Computed values

crystal; symmetry; system; functional; remark; result
Cu2SnS2Te; Imm2; -; PBEsol; -; atomic volume 22.0 Å³ per atom
TaAg6Sb; P4/mmm; -; r2SCAN; -; "elastic constant C33 111.3 GPa; elastic constant C44 42.91 GPa; Poisson's ratio (Voigt–Reuss–Hill average) 0.401; polycrystalline longitudinal sound velocity 3.570 km/s; isotropic aggregate VS 1.454 km/s; Debye temperature derived from elastic moduli 185.7 K"
barium magnesium cadmium arsenide Ba2MgCdAs4; I-4m2; -; LAK; doubtful: it includes the strain energy of another functional's geometry; E_form -0.77 eV/atom
BaCdAsF; P4/nmm; -0.75% uniaxial deformation along [001]; PBEsol; -; average Poisson strain 0.204 %
In7Bi2; P-31m; -; SCAN; doubtful: it includes the strain energy of another functional's geometry; E_form 0.07 eV/atom
Ba2Cu6In intermetallic; P-3m1; -; r2SCAN; -; "D_calc 6.965 g/cm³; mean nearest-neighbour distance 2.723 Å; cell parameter a 5.990 Å; cell length c 5.914 Å; average distance from the Cu site to its 5 nearest neighbors 2.628 Å"
tantalum niobium chromium nitride TaNb2CrN4; R3m; -; PET-OMat-S (machine-learned potential); -; "elastic constant C44 101.2 GPa; Poisson's ratio (Voigt–Reuss–Hill average) 0.345; polycrystalline longitudinal sound velocity 6.421 km/s; isotropic aggregate VS 3.126 km/s; Debye temperature derived from elastic moduli 478.4 K"
C2Cl4N3P; Cmcm; at p = 6 GPa; PET-MAD-S 1.6+D3(BJ) (machine-learned potential); -; atomic volume 15.5 Å³ per atom
Ca3SnGe5P6; Cm; -; r2SCAN; -; "cell parameter a 6.686 Å; b-axis length 11.59 Å; cell length c 8.601 Å; D_calc 4.063 g/cm³; mean nearest-neighbour distance 2.585 Å; lattice parameter β (conventional cell) 105.0 °"
FeNi9Zn2 intermetallic; P4/mmm; -; r2SCAN; -; "reflectance (589 nm) 69.76 %; refractive index at 589 nm 2.392; extinction coefficient k at 589 nm 4.487; refractive index at 193 nm 1.238; extinction coefficient k at 193 nm 1.908"
NbGa intermetallic; Pnma; -; PET-OMat-S (machine-learned potential); -; bulk elastic modulus 147 GPa
iron cobalt nitride Fe4Co4N; I4/mmm; applied [110]–[001] shear of +1.2%; LDA; -; "density of states N(E) averaged over approximately EF ± 0.2 eV 1.071 states/eV per atom; degree of spin polarisation around EF -49.16 %; maximum site-projected spin moment 2.334 μ_B"
Ca2Au4GaGe3; P-4m2; -0.5% uniaxial strain along [001]; PBEsol; -; atomic volume 20.1 Å³ per atom
HfMn2Ni9 intermetallic; P4/mmm; -0.75% uniaxial deformation along [100]; PET-OMat-S (machine-learned potential); -; atomic volume 11.8 Å³ per atom
magnesium cadmium selenide Mg2Cd3Se5; I-4m2; -; CHGNet 0.3.0 (machine-learned potential); -; "elastic constant C44 9.55 GPa; Poisson's ratio (Voigt–Reuss–Hill average) 0.429; polycrystalline longitudinal sound velocity 3.595 km/s; isotropic aggregate VS 1.268 km/s; Debye temperature derived from elastic moduli 139.7 K"
WRu2Pt intermetallic; Amm2; -; BEEF-vdW; -; atomic volume 14.9 Å³ per atom
Au2Cu intermetallic; Cmcm; +1% equibiaxial strain in (001); WC; -; density of states N(E) averaged over approximately EF ± 0.2 eV 0.277 states/eV per atom
epsilon-Ti2N; P42/mnm; -1.5% uniaxial strain along [001]; GFN1-xTB (tight binding); -; "energy relative to the unstrained structure 1.749 meV atom⁻¹; uniaxial stress σ (positive in tension) -3.365 GPa"
Sr5Bi2OSe; P4/mmm; -; DSH; -; computed direct band gap 1.511 eV
potassium vanadium bromide K2VBr6; Fm-3m; opposite spins on successive (001) layers; r2SCAN; -; computed bandgap 0.42 eV
La4Pt3Au intermetallic; Pmm2; -; PET-OMat-S (machine-learned potential); -; atomic volume 26.1 Å³ per atom
Y2OS2; P2_1/c; -; PBEsol; -; E_form -2.74 eV/atom
strontium manganese tungsten oxide SrMnWO6; P312; -; r2SCAN; -; "G_VRH 49.56 GPa; polycrystalline Young's modulus (Hill) 129.2 GPa; elastic constant C11 241.7 GPa; elastic constant C12 110.1 GPa; elastic constant C13 63.73 GPa; elastic constant C33 117.8 GPa"
strontium manganese chloride SrMnCl4; P2/m; ↑↑↓ spin order; rev-vdW-DF2; -; "maximum site-projected spin moment 4.444 μ_B; E − E(FM start) -0.604 meV per Mn atom"